DFT results

Task: estimate the optB88-vdW//rev-vdW-DF2 result for CH2NCCH adsorbed on Ni/Si-terminated NiSi(111) (remark: the same calculation in rev-vdW-DF2 missed its lab check).
Answer: adsorption energy (negative if bound) -3.62 eV and formation energy (against CH4(g), NH3(g) and H2(g)) 3.50 eV

Q: What does RPA+rSE@PBEsol//r²SCAN+rVV10 give for GaMe3 adsorbed on bare monoclinic HfO2(-111) (coverage 0.76 per nm², intact) (remark: not checked against measurements)?
A: The adsorption energy (negative if bound) is -1.56 eV.